First-principles data

Calculations on Li2ZrWO6 in R3 (-1.5% biaxial strain in the (0001) plane) with PBE yield a hole effective mass (harmonic mean over directions) of 2.093 m_0, a strain energy per atom of 3.666 meV per atom and an average in-plane stress (tensile positive) of -3.268 GPa.

Calculations on SnHfO₄ in I4₁/a, No. 88 with PBEsol (remark: doubtful) yield a hole effective mass (harmonic mean over directions) of 2.035 m_0.

Calculations on GeY₂S₄ in I-4m2, No. 119 with LDA yield a hole effective mass (harmonic mean over directions) of 0.513 m_0.

Calculations on ordered Sr₀.₅Ca₀.₅HfO₃ in Fm-3m, No. 225 with r2SCAN (remark: doubtful) yield a hole effective mass (harmonic mean over directions) of 1.305 m_0.

With PBE, we obtain for ordered Sn₀.₅Ge₀.₅Se₀.₅S₁.₅ in P1, No. 1 (remark: doubtful) a hole effective mass (harmonic mean over directions) of 0.827 m_0.

With PBEsol, we obtain for ordered Mg₀.₇₅Hg₀.₂₅S₀.₂₅Te₀.₇₅ in Pmm2, No. 25 (uniaxial strain ε = -0.5% along [100]) a hole effective mass (harmonic mean over directions) of 0.310 m_0, a strain energy per atom of 0.090 meV per atom and a σ_uniaxial (tensile > 0) of -0.185 GPa.

Calculations on ordered Hf₀.₂₅Ti₀.₇₅O₂ in C2/m, No. 12 (applied [100]–[010] shear of +0.75%) with GFN1-xTB (tight binding) yield a hole effective mass (harmonic mean over directions) of 0.846 m_0, a strain energy per atom of 0.159 meV per atom and a shear stress of 0.703 GPa.

With PBEsol, we obtain for InGa₃Al₃Sb₇ in Cm, No. 8 a hole effective mass (harmonic mean over directions) of 0.080 m_0.

Calculations on PbBi₂TiO₆ in R3, No. 146 ((0001) biaxial strain, ε = +1%) with PBEsol (remark: doubtful) yield a hole effective mass (harmonic mean over directions) of 0.955 m_0.

Calculations on KScAg₄O₄ in I-4m2, No. 119 (under an applied pressure of 20 GPa) with r2SCAN (remark: doubtful) yield a hole effective mass (harmonic mean over directions) of 1.474 m_0.

Calculations on CaAl₂SnO₆ in R32, No. 155 (under an applied pressure of 15 GPa) with r2SCAN (remark: doubtful) yield a hole effective mass (harmonic mean over directions) of 1.859 m_0.

With PBEsol, we obtain for ordered MoS₀.₅Se₁.₅ in P-6m2, No. 187 ((0001) biaxial strain, ε = -0.5%) a hole effective mass (harmonic mean over directions) of 1.127 m_0.

Calculations on ZrCl₄ in P2/c, No. 13 (applied [010]–[001] shear of +2.25%) with LDA (remark: doubtful) yield a hole effective mass (harmonic mean over directions) of 1.380 m_0.

Calculations on Nb₂SnO₆ in P-3m1, No. 164 (under an applied pressure of 6 GPa) with GLLB-SC yield a hole effective mass (harmonic mean over directions) of 1.578 m_0.

Calculations on Sn3GeO4 in Cm (at 8 GPa) with rev-vdW-DF2 yield a hole effective mass (harmonic mean over directions) of 1.028 m_0.

Calculations on TlBiS₂ in R-3m, No. 166 with PBE yield a hole effective mass (harmonic mean over directions) of 0.225 m_0.